{"formula": "K₂BaTe", "sg": "No. 139", "case": "spin-orbit: if heavy", "xc": "the Boltzmann equation for a metal (r2SCAN, scaled by Ziman's formula, with PBEsol's spin-orbit correction)", "electrical resistivity due to phonon scattering at 77 K in the Ziman approximation, using r2SCAN with any correction for spin-orbit interaction [μΩ·cm]": 4.52}